Calculated properties

According to PBEsol on HSE06 geometries, Ru in an interstitial position in monoclinic HfO₂ (charge +3, spin 1/2, about Ci symmetry) has a net spin on all the Hf atoms of 0.01 electrons, a net spin on all the O atoms of 0.29 electrons and a net spin on all the Ru atoms of 0.70 electrons.
At the r2SCAN on HSE06 geometries level, Si on the Hf site in Hf1 O4 Si1 (I4₁/amd) (charge -1, spin 1/2, about C1 symmetry) shows a net spin on all the Hf atoms of 0.01 electrons, a net spin on all the O atoms of 0.34 electrons and a net spin on all the Si atoms of 0.64 electrons.
At the DD-PBE0 on HSE06 geometries level, a vacant Zr site in Hf1 O4 Zr1 (Pc) (polar orthorhombic phase, Hf and Zr in alternate (001) planes, charge -1, spin 1/2, about C1 symmetry) (remark: the state is in doubt) shows a net spin on all the Hf atoms of 0.00 electrons, a net spin on all the O atoms of 0.99 electrons and a net spin on all the Zr atoms of 0.01 electrons.